Calculated properties

| Crystal | Symmetry | Method | Result |
|---|---|---|---|
| ScBa₃Te₂O₉ | P-3m1, no. 164 | DFT (r2SCAN) | nearest neighbours (Te–O) 2.05 Å; nearest neighbours (Sc–O) 2.12 Å; nearest neighbours (Ba–O) 2.96 Å |
| ReLiNaF₆ | P-31c, no. 163 | DFT (r2SCAN) | nearest neighbours (Re–F) 1.96 Å; nearest neighbours (Li–F) 2.03 Å; nearest neighbours (Na–F) 2.30 Å |
| NiPt2 | Immm | DFT (r2SCAN) | nearest neighbours (Pt–Pt) 2.65 Å; nearest neighbours (Ni–Pt) 2.66 Å |
| Ir₅CoMg₂B₂ | P4/mbm, no. 127 | DFT (r2SCAN) | nearest neighbours (Ir–B) 2.15 Å; nearest neighbours (Co–Ir) 2.57 Å; nearest neighbours (Mg–B) 2.61 Å |
| Co₂CdTlCl₈ | P-1, no. 2 | r2SCAN+U+rVV10 | nearest neighbours (Co–Cl) 2.20 Å; nearest neighbours (Cd–Cl) 2.61 Å; nearest neighbours (Tl–Cl) 3.44 Å |
| Tb₃NTe₃ | P2₁/c, no. 14 | r2SCAN+rVV10 | nearest neighbours (Tb–N) 2.21 Å; nearest neighbours (Tb–Te) 3.01 Å |
| Tl2SrNb6Cl18 | R-3 | DFT (r2SCAN) | nearest neighbours (Nb–Cl) 2.46 Å; nearest neighbours (Sr–Cl) 2.92 Å; nearest neighbours (Tl–Cl) 3.32 Å |
| InAu₅Sb₂ | P2₁/m, no. 11 | DFT (r2SCAN) | nearest neighbours (Au–Au) 2.71 Å; nearest neighbours (Au–Sb) 2.81 Å; nearest neighbours (Au–In) 2.87 Å |
| BeLi₄H₆ | Cc, no. 9 | DFT (r2SCAN) | nearest neighbours (Be–H) 1.42 Å; nearest neighbours (Li–H) 1.83 Å |
| Y2Ni | Cmc21 | DFT (r2SCAN) | nearest neighbours (Y–Ni) 2.81 Å |
| CsCuH2F8 | C2/m | DFT (r2SCAN) | nearest neighbours (H–F) 0.96 Å; nearest neighbours (Cu–F) 1.76 Å; nearest neighbours (Cs–F) 3.09 Å |
| Sc5Re2C7 | Cmmm | DFT (r2SCAN) | nearest neighbours (C–C) 1.35 Å; nearest neighbours (Re–C) 2.00 Å; nearest neighbours (Sc–C) 2.25 Å |